Simulation summary

intergranular diffusion of silicon along the Σ3(111)[1-10] symmetrical tilt boundary of bcc tungsten | RPBE (remark: the same calculation in r2SCAN missed its lab check) | segregation energy from its most stable site in bulk W (negative if bound) -1.43 eV